{"formula": "monoclinic TaO₂", "sg": "P2₁/c", "case": "(010) surface plane, 4.8 Å slab", "xc": "r2SCAN+D3(BJ)-ATM", "specific surface energy [J m⁻²]": 1.60}
{"formula": "tetragonal ZnAg₂SiO₄", "sg": "I-4", "case": "(100) surface plane, 9.9 Å slab", "xc": "MACE-MPA-0+D3(BJ) (machine-learned potential)", "specific surface energy [J m⁻²]": 0.96}
{"formula": "BaPdGe3", "sg": "I4mm", "case": "(100) surface, 9.1 Å film", "xc": "HSE12s", "remark": "doubtful: it includes the strain energy of another functional's geometry", "specific surface energy [J m⁻²]": 0.73}
{"formula": "monoclinic Zr₆C₃O₂", "sg": "C2/m", "case": "(110) surface plane, 14.1 Å slab", "xc": "DFT (r2SCAN)", "specific surface energy [J m⁻²]": 2.57}
{"formula": "monoclinic ZnCd₂Te₃", "sg": "C2", "case": "(100) surface plane, 13.5 Å slab", "xc": "GAM", "remark": "doubtful: it includes the strain energy of another functional's geometry", "specific surface energy [J m⁻²]": 0.18}
{"formula": "rhombohedral ordered Mg₀.₂₅Hg₀.₇₅Te", "sg": "R3m", "case": "(11-20) surface plane, 6.9 Å slab", "xc": "DFT (r2SCAN)", "specific surface energy [J m⁻²]": 0.22}
{"formula": "monoclinic AuLiP₂", "sg": "C2/m", "case": "(010) surface plane, 8.0 Å slab", "xc": "DFT (LDA)", "remark": "doubtful: it includes the strain energy of another functional's geometry", "specific surface energy [J m⁻²]": 1.03}
{"formula": "HfTiCu", "sg": "P4/nmm", "case": "(110) surface, 8.6 Å film", "xc": "hybrid DFT (HSE06)", "remark": "doubtful: it includes the strain energy of another functional's geometry", "specific surface energy [J m⁻²]": 2.10}
{"formula": "Ni3Sn-type La3Al", "sg": "P63/mmc", "case": "(0001) surface, 5.4 Å film", "xc": "DFT-PBEsol", "specific surface energy [J m⁻²]": 0.88}
{"formula": "orthorhombic CoHfSi", "sg": "Pnma", "case": "(010) surface plane, 9.5 Å slab", "xc": "DFT (r2SCAN)", "specific surface energy [J m⁻²]": 2.70}
{"formula": "Ga2Al3PAs4", "sg": "Imm2", "case": "(100) surface, 8.0 Å film", "xc": "hybrid DFT (HSE06)", "specific surface energy [J m⁻²]": 0.77}
{"formula": "tetragonal CuAg₉", "sg": "P4/mmm", "case": "(110) surface plane, 8.1 Å slab", "xc": "DFT-PBEsol", "specific surface energy [J m⁻²]": 1.16}